DFT results

a-SiO<sub>2</sub> with a surface OH coverage of 4.1 per nm², trimethylaluminium adsorbed on a full inhibitor layer of bis(dimethylamino)dimethylsilane (bound by SiMe2(NMe2)2 + H* → SiC4H12N* + C2H7N; 2.1 per nm²), cell footprint 1.45 nm², gas pressure set to 10 Pa; transition-state theory on ωB97M-V//r²SCAN+rVV10 (remark: not checked against measurements; one patch of a glass that a learned potential made; the slab has a lower form; with estimated vibrations); log10(θ) at adsorption-desorption equilibrium for the intact molecule, 250 °C, reactions ignored: -2.2
α-Al<sub>2</sub>O<sub>3</sub>, Au interstitial, total magnetization (μB): 0 for q = +1, 1 for q = 0, metastable minimum for q = 0; HISS (remark: one charge is never the lowest (negative U); it has rearranged away from the named sites; such values missed their lab check); vertical photoionisation energy for electron release from charge state 0: 3.63 eV; classical (Franck-Condon) emission energy for radiative hole capture at charge 0: 5.81 eV
single Ir adatom on fcc Co(100); RPBE (remark: the same calculation in r2SCAN+rVV10 missed its lab check on barriers); activation energy for adatom hopping along the easiest direction: 1.004 eV
near-interface H_i at the GaN(0001)/pseudomorphic Al<sub>0.5</sub>Ga<sub>0.5</sub>N interface, in GaN, 5.3 Å from the Ga-face GaN(0001)/Al<sub>0.5</sub>Ga<sub>0.5</sub>N interface (no. 1), bonded to 1 N for q = +1 and 3 Ga for q = -1; HSE06 (remark: one site in one model); net spin polarization N↑ − N↓ in charge state +1: 0.00 μ_B; nearest-neighbour distance of the H atom (H–N), q = +1: 1.005 Å; IAO charge on the hydrogen atom (q = +1): 0.24 e
2×1 reconstruction of Si(100) saturated with one H per dimer atom, compared against amorphous SiO<sub>2</sub> carrying 4.1 OH per nm², initial uptake of (1,3-cyclohexadiene)(p-cymene)ruthenium with no inhibitor, gas-phase precursor at a pressure of 10 Pa; transition-state theory on HSE06-D3(BJ)//r²SCAN+rVV10 (no better than guessing on published processes) (remark: r2SCAN+rVV10 missed its lab check on sticking probabilities; first steps on ideal surfaces, not a film's selectivity; one patch of a glass that a learned potential made; the limits are for a further step that takes 1 s or no time; the slab has a lower form; this approach missed its lab check on selectivity; uptake on H-terminated Si is rough; uptake on SiO2 may be too low); lower limit of log₁₀[r<sub>uptake</sub>(H-terminated Si)/r<sub>uptake</sub>(SiO<sub>2</sub>)] at 150 °C: -13.3; lower limit of log₁₀[r<sub>uptake</sub>(H-terminated Si)/r<sub>uptake</sub>(SiO<sub>2</sub>)] at 250 °C: -10.4; lower limit of log₁₀[r<sub>uptake</sub>(H-terminated Si)/r<sub>uptake</sub>(SiO<sub>2</sub>)] at 350 °C: -8.5; upper bound on log10 of the ratio of the uptake rate on H-terminated Si to that on SiO<sub>2</sub> at 150 °C: 0.9; upper bound on log10 of the ratio of the uptake rate on H-terminated Si to that on SiO<sub>2</sub> at 250 °C: 3.6; upper bound on log10 of the ratio of the uptake rate on H-terminated Si to that on SiO<sub>2</sub> at 350 °C: 5.4
B19′ CuZr martensite, r2SCAN-relaxed structure, a < b < c; LAK + Boltzmann transport with a constant relaxation time (remark: the same calculation in r2SCAN missed its lab check on Hall coefficients for a constant mean free path; the lattice has imaginary phonons at 295 K in one or more functionals; the mean Hall coefficient's sign depends on the scattering that is assumed); ordinary Hall effect (OHE) coefficient averaged over orientations at 295 K (weak field, negative for electrons): -0.697 ×10⁻¹⁰ m³/C
SiO<sub>2</sub> on Si<sub>0.75</sub>Ge<sub>0.25</sub>(001) biaxially strained to the Si lattice constant, Si atom (bonded to 3 O at 1.64 Å and 1 Ge at 2.46 Å; 1.4 Å into the amorphous SiO2 from the interface) in a stack; PBEsol ΔSCF on HSE06 geometries (remark: atoms' shifts narrowly missed their lab check; one small model of the interface; the alloy is an ordered stand-in; the frozen core made Si's shifts 12% too large in test molecules; includes this model's interface dipole); Si 2p BE shift (reference: mean peak position inside the Si<sub>0.75</sub>Ge<sub>0.25</sub>): 2.82 eV; initial-state contribution to the Si 2p core-level shift relative to the mean line inside the Si<sub>0.75</sub>Ge<sub>0.25</sub>: 1.68 eV; core-hole screening contribution to the Si 2p shift with respect to the average line in the interior of the Si<sub>0.75</sub>Ge<sub>0.25</sub>: 1.14 eV
formation of MoOCl<sub>3</sub>* and Cl* from MoOCl<sub>4</sub>* on the Mo/N-terminated β-Mo<sub>2</sub>N(001) slab; harmonic transition-state theory on RPBE//rev-vdW-DF2 (remark: it probably has a faster way to split); log10 of the forward rate constant in s⁻¹ at 200 °C: 11.9; log10 of the forward rate constant in s⁻¹ at 300 °C: 12.1; log10 of the forward rate constant in s⁻¹ at 400 °C: 12.2; log₁₀(k_−1/s⁻¹), reverse step, per site with θ = 1 for each reacting adsorbate, T = 300 °C: 5.1; log10 of the reactive sticking coefficient at 300 °C: 0.0
O-O dimer formed by self-trapped holes (peroxide, defect charge +2) in an amorphous oxide with cation ratio In:Ga:Zn = 1:3:6, on atoms within a few Å of an O site at the top of the valence band, originally bonded to Zn at 1.95 Å, Zn at 1.96 Å, Zn at 2.04 Å, Zn at 2.06 Å, Fermi level at the conduction band minimum, against the perfect film; r2SCAN (remark: a learned potential made the glass; not checked against measurements, and a related check on crystals missed; one site in one model; the holes would rather be in the valence band); formation energy in charge state +2: 3.89 eV
clean W(110), C atom (bonded to 2 H, O and C) of intact adsorbed BuOH, coverage = 0.88/nm2; r²SCAN ΔSCF on r²SCAN+rVV10 geometries (remark: its lab check passed, but had no case like this); C 1s binding energy (referenced to the Fermi level, calibrated to one measured line): 286.70 eV
gaseous CoCl2(NH3), name: amminedichlorocobalt; binary-encounter-Bethe (BEB) theory on Hartree-Fock orbitals with an ωB97M-V threshold (remark: not checked against measurements; Hartree-Fock's electronic state may differ from DFT's); ionization rate constant K<sub>iz</sub> for Maxwellian electrons at T<sub>e</sub> = 2 eV: 3.2e-16 m³/s; ionization rate constant K<sub>iz</sub> for Maxwellian electrons at T<sub>e</sub> = 3 eV: 2.7e-15 m³/s; ionization rate constant K<sub>iz</sub> for Maxwellian electrons at T<sub>e</sub> = 5 eV: 1.7e-14 m³/s; ionization rate constant K<sub>iz</sub> for Maxwellian electrons at T<sub>e</sub> = 10 eV: 8.7e-14 m³/s
MoP (P-6m2, #187), freestanding (10-10) thin film (t = 1.12 nm), [1-210] transport at 300 K, asymmetrically terminated film of 8 atomic planes, P-terminated top side decorated with ordered N adatoms at an areal density of 9.7 nm⁻²; r2SCAN (remark: not checked against measurements; the adsorbed layer is unstable against desorbing as molecules); ballistic Landauer conductance per unit width at μ − E<sub>F</sub> = -0.2 eV: 9.27 G₀/nm; ballistic Landauer conductance per unit width at μ − E<sub>F</sub> = -0.1 eV: 9.11 G₀/nm; ballistic Landauer conductance per unit width at μ − E<sub>F</sub> = +0.1 eV: 7.97 G₀/nm; ballistic Landauer conductance per unit width at μ − E<sub>F</sub> = +0.2 eV: 7.83 G₀/nm